Simulation summary

1. tetragonal TiPbO<sub>3</sub> in No. 99, silicon-on-lead substitution, 1 in 8: r2SCAN0 (remark: doubtful) computed largest spacing between adjacent energy levels near the Fermi level 2.442 eV
2. monoclinic Ni<sub>2</sub>Co<sub>7</sub>Ir in No. 12, (100) facet, 18.7 Å film: r²SCAN average DOS within approximately ±0.2 eV of the Fermi level 1.015 states/eV per atom, spin polarization near the Fermi level -63.76 %, max. atomic spin moment m<sub>s</sub> 2.038 Bohr magnetons
3. KCNSe in P21/c, Na substituting for K, 1 in 8: PET-OMAD-S (machine-learned potential) substitutional energy 0.40 eV
4. tetragonal ordered Hf<sub>0.5</sub>Zr<sub>0.5</sub>SnS<sub>4</sub> in No. 119, neutral interstitial hafnium, 24-atom cell, from the pure elements: GGA-PBEsol defect formation enthalpy ΔH<sub>f</sub> -1.58 eV
5. Fe5As in Cmmm: PBEsol+DMFT maximum long-time d-shell magnetic moment in the paramagnetic phase 2.043 Bohr magnetons, max. d-shell μ<sub>inst</sub> 2.443 Bohr magnetons
6. Sn<sub>3</sub>ScMg<sub>2</sub>, slab model of the (100) surface, about 9 Å thick ({110} on the underlying tetragonal axes), with Cd for the outermost Mg: HSE computed VBM–CBM gap 0.00 eV
7. CaRbCsCl<sub>4</sub>, slab model of the (100) surface, about 8 Å thick, with Cd for the outermost Ca: HSE ionization potential 6.75 eV
8. monoclinic WTa<sub>6</sub>C<sub>7</sub> in No. 12, (001) facet, 13.9 Å film: HSE work function φ 3.89 eV
9. K2ThAu2Te4 in C2/m: r²SCAN computed largest spacing between adjacent energy levels near the Fermi level 1.188 eV, computed highest occupied to lowest unoccupied eigenvalue gap 1.188 eV
10. trigonal RaAs<sub>2</sub>O<sub>6</sub> in No. 162, (10-11) facet, 10.4 Å film: HSE CBM depth below vacuum 2.87 eV
11. monoclinic Y<sub>6</sub>C<sub>2</sub>NTe<sub>3</sub> in No. 12, (010) facet, 11.3 Å film: r2SCAN+SOC (remark: doubtful: it includes the strain energy of another functional's geometry) γ<sub>surf</sub> 1.20 J m⁻²
12. rhombohedral ScMgS<sub>2</sub> in No. 166: WC computed VBM–CBM gap 0.00 eV